First-principles data

alpha-quartz SiO2 [P3221], F on O's site next to interstitial H, charge +1, spin 1/2, about C1 symmetry, nucleus: O with 2 Si at 1.61 to 1.62 Å, 2.32 Å from the atom with the most spin by DFT-HSE06 (remark: this charge is never the stable one) -> ¹⁷O A_iso -14.8 MHz, ¹⁷O anisotropic HFCC A_aniso (A∥ = A_iso + 2A_aniso) -4.50 MHz, CQ(¹⁷O) -5.33 MHz, η_EFG 0.20, integrated spin magnetization in the atom's Voronoi volume 0.023 electrons, site-projected net spin of s character (PAW sphere) 0.002 electrons
monoclinic HfO2 [P21/c], P on O's site, charge +2, spin 1/2, on the O site with 3 Hf at a mean 2.08 Å, about C1 symmetry, nucleus: O with 4 Hf at 2.04 to 2.27 Å, 2.55 Å from the atom with the most spin by PBEsol on HSE06 geometries (remark: this charge is never the stable one) -> ¹⁷O A_iso -11.1 MHz, ¹⁷O anisotropic HFCC A_aniso (A∥ = A_iso + 2A_aniso) -3.76 MHz, CQ(¹⁷O) -1.28 MHz, integrated spin magnetization in the atom's Voronoi volume 0.027 electrons
α-Al2O3 [R-3c], C on Al's site next to a vacancy of Al, charge +1, spin 3/2, about C1 symmetry, nucleus: O with 4 Al at 1.85 to 2.07 Å, 2.44 Å from the atom with the most spin by r2SCAN on HSE06 geometries (remark: a state with opposed spins is lower; the ground state is unsure; in a test radical the isotropic part was over 25% off the all-electron value) -> ¹⁷O A_iso -9.22 MHz, ¹⁷O anisotropic HFCC A_aniso (A∥ = A_iso + 2A_aniso) -8.71 MHz